Calculated properties

Task: estimate the r2SCAN+rVV10 result for Sn(100)/V3Ge(111).
Answer: work of separation W_sep 2.96 J m⁻², smallest cross-interface atomic separation 2.75 angstrom and contact potential 0.202 eV

Q: What does r2SCAN+rVV10 give for Fm-3m Rb2TeCl6(111) on P-3m1 Tm2O2S(0001)?
A: The work of separation W_sep is 0.416 J m⁻², the smallest cross-interface atomic separation is 3.05 angstrom and the interface dipole (ID) is -0.737 eV.

Task: estimate the r2SCAN+rVV10 result for Fm-3m NbC(100) on I-42d CuGaS2(101).
Answer: smallest cross-interface atomic separation 1.92 angstrom and interface dipole (ID) -0.566 eV

Task: estimate the r2SCAN+rVV10 with HSE06 band edges result for SnF4(001)/BaZnOS(010).
Answer: ΔE_v (SnF4 relative to BaZnOS) -5.12 eV and ΔE_c (SnF4 relative to BaZnOS) -2.95 eV